DFT results

Calculations on H2O adsorbed on a full inhibitor layer of (dimethylamino)trimethylsilane (bound by SiMe3(NMe2) + H* → SiC3H9* + C2H7N; 2.7 per nm²) on amorphous Al2O3 with 7.2 OH per nm² (1.11 nm² cell) with transition-state theory on rev-vdW-DF2//r2SCAN+rVV10 (remark: r2SCAN+rVV10 missed its lab check on layers' densities and losses; one patch of a glass that a learned potential made; the slab has a lower form) yield a Arrhenius activation energy of molecular desorption (250 °C) of 0.63 eV, a log10 of the rate constant of molecular desorption in s⁻¹ (150 °C) of 9.1, a log10 of the rate constant of molecular desorption in s⁻¹ (250 °C) of 10.6, a log10 of the rate constant of molecular desorption in s⁻¹ (350 °C) of 11.5 and a log10 of the rate constant of molecular desorption in s⁻¹ (450 °C) of 12.2.
Calculations on butanal adsorbed on bare Mo(110) (1.12 nm² cell) with transition-state theory on r2SCAN+rVV10 yield a Arrhenius activation energy of molecular desorption (250 °C) of 2.59 eV, a log10 of the prefactor of molecular desorption in s⁻¹ (250 °C) of 18.7, a log10 of the rate constant of molecular desorption in s⁻¹ (150 °C) of -12.1, a log10 of the rate constant of molecular desorption in s⁻¹ (250 °C) of -6.2, a log10 of the rate constant of molecular desorption in s⁻¹ (350 °C) of -2.2 and a log10 of the rate constant of molecular desorption in s⁻¹ (450 °C) of 0.6.
Calculations on H2O adsorbed on a full inhibitor layer of 3-hexyne (bound by hexyne + H* → C6H11*; 2.5 per nm²) on amorphous HfO2 with 6.7 OH per 100 Å² of surface (surface cell area 1.19 nm²) with transition-state theory on optB88-vdW//r2SCAN+rVV10 (remark: r2SCAN+rVV10 missed its lab check on layers' densities and losses; one patch of a glass that a learned potential made) yield a Arrhenius activation energy of molecular desorption (250 °C) of 0.87 eV, a log10 of the rate constant of molecular desorption in s⁻¹ (150 °C) of 6.2, a log10 of the rate constant of molecular desorption in s⁻¹ (250 °C) of 8.2, a log10 of the rate constant of molecular desorption in s⁻¹ (350 °C) of 9.5 and a log10 of the rate constant of molecular desorption in s⁻¹ (450 °C) of 10.5.
Calculations on pentakis(dimethylamido)tantalum adsorbed on a full inhibitor layer of bis(dimethylamino)dimethylsilane (bound by SiMe2(NMe2)2 → SiC6H17N2* + ½ H2; 1.9 per nm²), less one molecule per cell, on bare Ru(0001) (1.57 nm² cell) with transition-state theory on rev-vdW-DF2//r2SCAN+rVV10 (remark: not checked against measurements; with estimated vibrations) yield a Arrhenius activation energy of molecular desorption (250 °C) of 0.93 eV, a log10 of the rate constant of molecular desorption in s⁻¹ (150 °C) of 8.6, a log10 of the rate constant of molecular desorption in s⁻¹ (250 °C) of 10.7 and a log10 of the rate constant of molecular desorption in s⁻¹ (350 °C) of 12.1.
Calculations on H2 adsorbed on a full inhibitor layer of benzenethiol (bound by PhSH + NH2* → C6H5S* + NH3; 3.4 per nm²) on a-Si3N4 with an areal density of 4.3 per nm² for NH2 and 4.3 per nm² for NH (surface cell area 1.16 nm²) with transition-state theory on optB88-vdW//r2SCAN+rVV10 (remark: r2SCAN+rVV10 missed its lab check on layers' densities and losses; one patch of a glass that a learned potential made; the slab has a lower form) yield a Arrhenius activation energy of molecular desorption (250 °C) of 0.00 eV, a log10 of the rate constant of molecular desorption in s⁻¹ (150 °C) of 12.6, a log10 of the rate constant of molecular desorption in s⁻¹ (250 °C) of 12.7, a log10 of the rate constant of molecular desorption in s⁻¹ (350 °C) of 12.6 and a log10 of the rate constant of molecular desorption in s⁻¹ (450 °C) of 12.6.
With transition-state theory on optB88-vdW//r2SCAN+rVV10, we obtain for bis(ethylcyclopentadienyl)ruthenium adsorbed on a full inhibitor layer of aniline (bound by aniline + OH* → C6H6N* + H2O; 4.2 per nm²) on Cu native-oxide surrogate, Cu2O(100) with 5.6 bridging OH per square nanometer (surface cell area 1.43 nm²) (remark: not checked against measurements; with estimated vibrations) a Arrhenius activation energy of molecular desorption (250 °C) of 0.80 eV, a log10 of the rate constant of molecular desorption in s⁻¹ (150 °C) of 8.7, a log10 of the rate constant of molecular desorption in s⁻¹ (250 °C) of 10.5 and a log10 of the rate constant of molecular desorption in s⁻¹ (350 °C) of 11.7.
Calculations on methoxo(methyl)bis(methylcyclopentadienyl)hafnium adsorbed on amorphous SiO2 with 4.1 OH per 100 Å² of surface (surface cell area 1.45 nm²) with transition-state theory on HSE06-D3(BJ)//r2SCAN+rVV10 (remark: not checked against measurements; one patch of a glass that a learned potential made; the reference surface relaxed to a lower form; the slab has a lower form) yield a Arrhenius activation energy of molecular desorption (250 °C) of 1.61 eV, a log10 of the rate constant of molecular desorption in s⁻¹ (150 °C) of 0.8, a log10 of the rate constant of molecular desorption in s⁻¹ (250 °C) of 4.5, a log10 of the rate constant of molecular desorption in s⁻¹ (350 °C) of 6.9 and a log10 of the rate constant of molecular desorption in s⁻¹ (450 °C) of 8.7.
With transition-state theory on HSE06-D3(BJ)//r2SCAN+rVV10, we obtain for 3-hexyne adsorbed on native oxide of Co metal (wurtzite CoO(0001) model, 5.7 bridging OH groups per nm²) (surface cell area 1.40 nm²) (remark: not checked against measurements) a Arrhenius activation energy of molecular desorption (250 °C) of 0.61 eV, a log10 of the rate constant of molecular desorption in s⁻¹ (150 °C) of 9.5, a log10 of the rate constant of molecular desorption in s⁻¹ (250 °C) of 10.9, a log10 of the rate constant of molecular desorption in s⁻¹ (350 °C) of 11.9 and a log10 of the rate constant of molecular desorption in s⁻¹ (450 °C) of 12.5.